Computed values

eulytine (Bi<sub>4</sub>Si<sub>3</sub>O<sub>12</sub>) by DFT (r2SCAN) -> effective mass of electrons 1.98 mₑ
ScGaTeO<sub>6</sub> in P321 by r2SCAN+rVV10 -> effective mass of electrons 0.49 mₑ
ScInO3 in R-3 by HSE06 with spin-orbit coupling where it matters, over all directions -> effective mass of electrons 0.46 mₑ
LiZn<sub>2</sub>BS<sub>4</sub> in Pna2<sub>1</sub> by DFT (r2SCAN) -> effective mass of electrons 0.31 mₑ
AsS3 in P4132 by r2SCAN+rVV10, without spin-orbit coupling, over all directions -> effective mass of electrons 2.12 mₑ
SiC in P6<sub>3</sub> by r2SCAN, without spin-orbit coupling, over all directions -> effective mass of electrons 0.41 mₑ [observed: SiC (α, wurtzite, P63mc): electron mass = 0.6 m_e]
Ca<sub>3</sub>MgCdO<sub>5</sub> in P3m1 by HSE06 with spin-orbit coupling where it matters, over all directions -> effective mass of electrons 0.48 mₑ
LiNbO3-type MgGeO<sub>3</sub> by r2SCAN+rVV10, without spin-orbit coupling, over all directions -> effective mass of electrons 0.40 mₑ
ordered AlGe<sub>0.75</sub>Si<sub>0.25</sub>SbO<sub>6</sub> in Cmm2 by r2SCAN+rVV10 -> effective mass of electrons 0.36 mₑ
B8 BaO by r2SCAN, without spin-orbit coupling, over all directions -> effective mass of electrons 0.54 mₑ [observed: BaO (phase not stated): electron mass = 0.59 m_e (600 K, Hall mobility)]
NaLi<sub>5</sub>MgTe<sub>4</sub> in P2<sub>1</sub>/m by r2SCAN, over all directions -> effective mass of electrons 0.48 mₑ
ordered Mg<sub>0.75</sub>Cd<sub>0.25</sub>O in Cmmm by HSE06 with spin-orbit coupling where it matters, over all directions -> effective mass of electrons 0.32 mₑ
spinel ZnGa<sub>2</sub>O<sub>4</sub> by r2SCAN+rVV10 -> effective mass of electrons 0.27 mₑ
Ag<sub>16</sub>Cd<sub>7</sub>PdSi<sub>8</sub>Se<sub>24</sub>S<sub>8</sub> in Cm by r2SCAN, without spin-orbit coupling, over all directions -> effective mass of electrons 0.73 mₑ
K<sub>3</sub>Mn<sub>2</sub>H<sub>2</sub>Cl<sub>5</sub> in Immm by r2SCAN+rVV10 -> effective mass of electrons 10.73 mₑ
Sc<sub>2</sub>AlSb<sub>3</sub>O<sub>12</sub> in P2<sub>1</sub>/c by r2SCAN+rVV10 -> effective mass of electrons 0.45 mₑ
SrSiO<sub>2</sub>(OH)<sub>2</sub> in Fdd2 by HSE06 with spin-orbit coupling where it matters, over all directions -> effective mass of electrons 0.44 mₑ
Zn<sub>2</sub>SiO<sub>4</sub>-III in Pnma by HSE06 with spin-orbit coupling where it matters, over all directions -> effective mass of electrons 0.40 mₑ
2H-YCuO2 in P63/mmc by HSE06 with spin-orbit coupling where it matters, over all directions -> effective mass of electrons 0.79 mₑ